Simulation summary

Crystal & Symmetry & measured & Functional & Result \\
\hline
Ba2InSbSe5 & Cmc21 & Ba2InSbSe5 (orthorhombic): density = 5.65 g/cm³ (153 K, calculated from X-ray cell) & r²SCAN+rVV10 & calculated density 5.57 g/cm3; signed distance to the hull of all other phases (positive above) -10 meV/atom; cohesion energy 3.99 eV per atom \\
NbVO2F6 & Cm & - & r²SCAN+rVV10 & calculated density 3.91 g/cm3; signed distance to the hull of all other phases (positive above) 57 meV/atom; cohesion energy 5.28 eV per atom \\
Mg9In2O12 & C2/m & - & r²SCAN & calculated density 4.52 g/cm3; signed distance to the hull of all other phases (positive above) 50 meV/atom; cohesion energy 5.04 eV per atom \\
Ti3O & P6322 & - & r²SCAN & calculated density 4.89 g/cm3; signed distance to the hull of all other phases (positive above) 17 meV/atom; cohesion energy 5.74 eV per atom; electronic density of states at the Fermi level N(E$_{F}$) 0.81 per eV per atom \\
Pt$_{3}$Si & Pm$\bar{3}$m, no. 221 & Pt3Si (phase not stated): density = 17.549 g/cm³ (X-ray) & r²SCAN & calculated density 15.79 g/cm3; signed distance to the hull of all other phases (positive above) 126 meV/atom; cohesion energy 5.89 eV per atom; electronic density of states at the Fermi level N(E$_{F}$) 0.37 per eV per atom \\
Ag$_{8}$Mn$_{7}$HfF$_{48}$ & P$\bar{1}$, no. 2 & - & r²SCAN+U & calculated density 4.67 g/cm3; signed distance to the hull of all other phases (positive above) 15 meV/atom \\
AuMo$_{2}$CO$_{2}$ & P$\bar{6}$m2, no. 187 & - & r²SCAN & calculated density 9.13 g/cm3; cohesion energy 5.67 eV per atom; electronic density of states at the Fermi level N(E$_{F}$) 0.16 per eV per atom \\
Rb$_{2}$Ba$_{3}$Mo$_{3}$Re$_{2}$O$_{20}$ & I4$_{1}$/a, no. 88 & - & r²SCAN & calculated density 4.98 g/cm3; signed distance to the hull of all other phases (positive above) 11 meV/atom; cohesion energy 5.68 eV per atom \\
KLiGdF$_{5}$ & P2$_{1}$/c, no. 14 & - & r²SCAN & calculated density 4.43 g/cm3; signed distance to the hull of all other phases (positive above) 11 meV/atom; cohesion energy 5.12 eV per atom \\
CaCo$_{2}$Te$_{3}$O$_{8}$Cl$_{2}$ & P2$_{1}$/c, no. 14 & - & r²SCAN+U+rVV10 & calculated density 4.65 g/cm3; signed distance to the hull of all other phases (positive above) -14 meV/atom \\
GdBi$_{18}$Sb$_{5}$Se$_{36}$ & Pm, no. 6 & - & r²SCAN+rVV10 & calculated density 7.05 g/cm3; signed distance to the hull of all other phases (positive above) 25 meV/atom; cohesion energy 3.14 eV per atom \\
SnGe$_{4}$Si$_{3}$ & P6$_{3}$mc, no. 186 & - & r²SCAN+rVV10 & calculated density 4.50 g/cm3; signed distance to the hull of all other phases (positive above) 56 meV/atom; cohesion energy 4.21 eV per atom \\
La$_{2}$ScZr$_{4}$S$_{10}$ & Cm, no. 8 & - & r²SCAN & calculated density 4.65 g/cm3; cohesion energy 5.85 eV per atom; electronic density of states at the Fermi level N(E$_{F}$) 0.313 per eV per atom \\
Zn2V2O7 & P21/c & - & r²SCAN & calculated density 4.44 g/cm3; signed distance to the hull of all other phases (positive above) 14 meV/atom; cohesion energy 5.16 eV per atom \\
MgPdUO6 & P312 & - & r²SCAN & calculated density 7.11 g/cm3; signed distance to the hull of all other phases (positive above) 84 meV/atom; cohesion energy 5.37 eV per atom \\
GaSbTe2 & Pnma & - & r²SCAN+rVV10 & calculated density 5.43 g/cm3; signed distance to the hull of all other phases (positive above) 58 meV/atom; cohesion energy 2.92 eV per atom \\
Mg$_{3}$Pd$_{4}$Sb & Im$\bar{3}$m, no. 229 & - & r²SCAN & calculated density 7.89 g/cm3; signed distance to the hull of all other phases (positive above) 12 meV/atom; cohesion energy 3.68 eV per atom; electronic density of states at the Fermi level N(E$_{F}$) 0.36 per eV per atom \\
Nb4SiSb4 & I4/m & - & LDA & calculated density 8.33 g/cm3; signed distance to the hull of all other phases (positive above) 198 meV/atom; electronic density of states at the Fermi level N(E$_{F}$) 0.72 per eV per atom \\
titanium tribromide (TiBr$_{3}$) & Fddd, no. 70 & TiBr3 (phase not stated): cohesive energy = 3.41 eV per atom (heats of formation); TiBr3 (rhombohedral, R-3): density = 4.24 g/cm³ (X-ray diffraction) & r²SCAN+rVV10 & calculated density 4.26 g/cm3; signed distance to the hull of all other phases (positive above) 7 meV/atom; cohesion energy 3.77 eV per atom \\
magnesium pyroarsenate (Mg$_{2}$As$_{2}$O$_{7}$) & P2$_{1}$, no. 4 & Mg2As2O7 (thortveitite type, C2/m): density = 4.004 g/cm³ (X-ray density) & r²SCAN & calculated density 3.95 g/cm3; cohesion energy 4.69 eV per atom \\
CoOs$_{2}$Au$_{2}$Al$_{4}$ & I4mm, no. 107 & - & r²SCAN & calculated density 12.41 g/cm3; signed distance to the hull of all other phases (positive above) 21 meV/atom; cohesion energy 5.10 eV per atom; electronic density of states at the Fermi level N(E$_{F}$) 0.42 per eV per atom \\
BeSi12N16 & P1 & - & r²SCAN & calculated density 3.22 g/cm3; cohesion energy 5.83 eV per atom \\
CuNiW4O11Te2 & I-4m2 & - & r²SCAN & calculated density 7.11 g/cm3; signed distance to the hull of all other phases (positive above) 62 meV/atom; cohesion energy 5.80 eV per atom; electronic density of states at the Fermi level N(E$_{F}$) 0.25 per eV per atom \\
K$_{3}$Na$_{9}$BiNb$_{3}$O$_{16}$ & R3m, no. 160 & - & r²SCAN & calculated density 4.00 g/cm3; signed distance to the hull of all other phases (positive above) 58 meV/atom; cohesion energy 4.62 eV per atom \\
Ti2MoCu & P4/mmm & - & r²SCAN & calculated density 7.03 g/cm3; signed distance to the hull of all other phases (positive above) 8 meV/atom; cohesion energy 4.85 eV per atom; electronic density of states at the Fermi level N(E$_{F}$) 0.91 per eV per atom \\
Ca$_{47}$Sc$_{2}$Al$_{17}$ & P1, no. 1 & - & r²SCAN & calculated density 1.90 g/cm3; signed distance to the hull of all other phases (positive above) 35 meV/atom; cohesion energy 2.68 eV per atom; electronic density of states at the Fermi level N(E$_{F}$) 0.30 per eV per atom \\
Pb$_{2}$HfO$_{6}$ & Pbcn, no. 60 & - & r²SCAN+rVV10 & calculated density 9.73 g/cm3; signed distance to the hull of all other phases (positive above) 22 meV/atom; cohesion energy 5.28 eV per atom \\
Ag$_{4}$PbBi$_{2}$CdCr$_{16}$O$_{56}$ & I4, no. 79 & - & r²SCAN & calculated density 4.20 g/cm3; signed distance to the hull of all other phases (positive above) 23 meV/atom; cohesion energy 4.50 eV per atom \\
Ni$_{3}$Sb$_{5}$ & Cmc2$_{1}$, no. 36 & - & r²SCAN & calculated density 8.06 g/cm3; signed distance to the hull of all other phases (positive above) 12 meV/atom; cohesion energy 3.53 eV per atom; electronic density of states at the Fermi level N(E$_{F}$) 0.40 per eV per atom \\
Y$_{3}$IrC & Cmcm, no. 63 & - & r²SCAN & calculated density 7.37 g/cm3; signed distance to the hull of all other phases (positive above) 89 meV/atom; cohesion energy 5.98 eV per atom; electronic density of states at the Fermi level N(E$_{F}$) 0.54 per eV per atom \\
Ni5Ga2Al & Cmmm & - & r²SCAN & calculated density 8.35 g/cm3; signed distance to the hull of all other phases (positive above) 13 meV/atom; cohesion energy 4.48 eV per atom; electronic density of states at the Fermi level N(E$_{F}$) 0.46 per eV per atom \\
HgZn$_{15}$Ge$_{15}$Sb$_{32}$Po & P$\bar{4}$, no. 81 & - & HSEsol & calculated density 5.81 g/cm3 \\